At the MACE-MPA-0 (machine-learned potential) level, V4Mo in No. 87 (on the lattice of MoFe4) shows a softest optical mode frequency at q = 0 (negative if unstable) of 212.1 cm-1. According to MACE-MPA-0+D3(BJ) (machine-learned potential), InSbS4 in No. 10 (remark: doubtful: it relaxed to a cell whose proportions differ from the given one's by over 8%) has a formation energy per atom of -0.4 eV/atom. According to DFT (r2SCAN), powellite (MoCaO4) (+0.5% biaxial strain in the (110) plane) has an E_strained − E_unstrained of 0.292 meV atom⁻¹ and a direction-averaged in-plane stress σip (positive for tension) of 0.703 GPa. According to hybrid DFT (HSE06), ordered Ga0.75Al0.25P0.5Sb0.5 in No. 160 has a calculated VBM–CBM gap of 0.3 eV. According to vdW-DF-cx, Sr2SI2 in No. 166 (remark: without LO-TO splitting) has an ω_max(Γ) of 221 cm-1. At the DD-r2SCANH level, CCl2F2 in No. 43 shows a calculated Eg (direct) of 10.34 eV. At the PET-MAD-S 1.6+D3(BJ) (machine-learned potential) level, Cd5HgS4Te2 in No. 146 (remark: without LO-TO splitting) shows an ω_max(Γ) of 276 cm-1. According to r2SCAN+rVV10, NiAgSb2 in No. 164 has a cell volume per atom of 20 Å^3/atom. According to DFT (PBEsol), ordered Mo0.5W0.5TiSiGe3 in No. 5 has an incompressibility of 158 GPa. At the hybrid DFT (HSE06) level, SnPdLa in No. 194 (remark: without LO-TO splitting) shows an ω_max(Γ) of 171 cm-1. At the GW (G0W0 from r2SCAN) level, PtN2 in No. 205 (+2.4% biaxial strain in the (001) plane, other dimensions held) shows a calculated VBM–CBM gap of 1.6 eV. According to rVV10, ZrSeHCl in No. 160 has a highest phonon frequency at q = 0 for the cell used in the calculation of 1260 cm-1.